When the C-Ga pair (C_N–Ga_Al) in AlN (aluminum nitride) (most stable geometry for each charge state) is calculated with hybrid DFT (HSE06) (remark: its two charges lie on unlike sites or axes; not checked against measurements), the transition level above the valence band top at a hydrostatic volume change of -1.5% (0/-1) is 1.665 eV, the transition level above the valence band top at a hydrostatic volume change of +1.5% (0/-1) is 1.640 eV, the transition level above the valence band top at -2% biaxial strain in the (001) plane (0/-1) is 1.831 eV, the transition level above the valence band top at +2% biaxial strain in the (001) plane (0/-1) is 1.517 eV, the transition level above the valence band top at -1% strain under uniaxial stress along [100] in the most favourable orientation (0/-1) is 1.688 eV and the transition level above the valence band top at +1% strain under uniaxial stress along [100] in the most favourable orientation (0/-1) is 1.633 eV.